Simulation summary

Q: What does r²SCAN+rVV10 give for a freestanding (111)-oriented Hf₀.₅Zr₀.₅O₂ thin film 5 cation layers thick, cut from the ferroelectric orthorhombic Pca2_1 phase (c as the polar axis, Hf and Zr alternating plane by plane, 1 by 2 supercell of area 91 Å² with 1 O²⁻ shifted to its positive face from its negative face) (remark: not checked against measurements)?
A: The effective coordination number in cation layer 1, counted from the positively polarized surface is 5.5, the effective coordination number in cation layer 2, counted from the positively polarized surface is 6.5, the effective coordination number in cation layer 3, counted from the positively polarized surface is 6.8, the effective coordination number in cation layer 4, counted from the positively polarized surface is 6.7 and the effective coordination number in cation layer 5, counted from the positively polarized surface is 5.6.

Task: estimate the r²SCAN+rVV10 result for an unsupported (100) nanosheet comprising 6 cationic layers of m-HfO₂ (P21/c) (pristine surface) (remark: not checked against measurements).
Answer: effective coordination number (ECoN) of cation layer 1, counted from the surface (average of the two surfaces) 5.3, effective coordination number (ECoN) of cation layer 2, counted from the surface (average of the two surfaces) 6.7 and effective coordination number (ECoN) of cation layer 3, counted from the surface (average of the two surfaces) 6.8

Task: estimate the r²SCAN+rVV10 result for a free-standing ZrO₂ slab (parent phase: cubic Fm-3m, orientation: (110), cation layers: 7) (adsorbate-free, no symmetry breaking allowed) (remark: not checked against measurements; keeps its phase only while its symmetry is held).
Answer: effective coordination number (ECoN) of cation layer 1, counted from the surface (average of the two surfaces) 5.7, effective coordination number (ECoN) of cation layer 2, counted from the surface (average of the two surfaces) 7.6, effective coordination number (ECoN) of cation layer 3, counted from the surface (average of the two surfaces) 7.9 and effective coordination number (ECoN) of cation layer 4, counted from the surface (average of the two surfaces) 8.0